crystal & space group & system & method & remark & electric dipole moment of one repeat length of step (positive for work function change ΔΦ < 0) [D] \\
\hline
TiN & Fm-3m & B step (close-packed, with a triangular microfacet) on the Ti-ended (111) surface, unreconstructed, one layer high, from the vicinal (553) surface with terraces 11.2 Å wide, lowest-energy edge termination in PBEsol at midway chemical potentials, whose least coordinated atom is Ti with 3 neighbours, with 0.67 more N atoms per period than the crystal and its terraces would have & DFT (PBEsol) & such dipoles came out smaller than the few measured ones & 0.411 \\
Co & P6$_{3}$/mmc, #194 & [-12-10] step (for a miscut toward (0001)) on the (10-11) surface, unreconstructed, terrace ending in a close pair of planes, one layer high, from the vicinal (30-34) surface with terraces 14.5 Å wide, second lowest-energy edge termination in PBEsol, whose least coordinated atom is Co with 7 neighbours & r2SCAN+rVV10 on rescaled PBEsol geometries & such dipoles came out smaller than the few measured ones & 0.076 \\